Simulation summary

Ca2Zn7Al [P-4m2] by DFT-r2SCAN => Al quadrupolar coupling magnitude 3.48 MHz, highest nuclear quadrupole resonance frequency of aluminum 1.04 MHz
Na2InSbCl6 [R3] by r2SCAN+rVV10 => Sb quadrupolar coupling magnitude 51.1 MHz, highest nuclear quadrupole resonance frequency of antimony 15.3 MHz
ordered MgTa0.25Nb0.75N2 [No. 166] by DFT-r2SCAN => Nb quadrupolar coupling magnitude 26.6 MHz, highest nuclear quadrupole resonance frequency of niobium 4.44 MHz
Zr5ZnAs3 [P63/mcm] by DFT-r2SCAN => As quadrupolar coupling magnitude 13.8 MHz, highest nuclear quadrupole resonance frequency of arsenic 7.30 MHz
V2Ni9As [No. 123] by DFT-r2SCAN => As quadrupolar coupling magnitude 27.6 MHz, highest nuclear quadrupole resonance frequency of arsenic 13.8 MHz
La4Ni2GaGe4 [No. 12] by DFT-r2SCAN => Ga quadrupolar coupling magnitude 32.3 MHz, highest nuclear quadrupole resonance frequency of gallium 16.5 MHz
CrPd14Cu [No. 123] by DFT-r2SCAN => Cu quadrupolar coupling magnitude 4.45 MHz, highest nuclear quadrupole resonance frequency of copper 2.22 MHz
Zr2Co2Ga [No. 71] by DFT-r2SCAN => Co quadrupolar coupling magnitude 21.9 MHz, highest nuclear quadrupole resonance frequency of cobalt 4.65 MHz, Vzz(Ga) 7.14 ×10²¹ V/m², EFG asymmetry parameter η at the Ga site 0.80, Ga quadrupolar coupling magnitude 29.5 MHz, highest nuclear quadrupole resonance frequency of gallium 16.2 MHz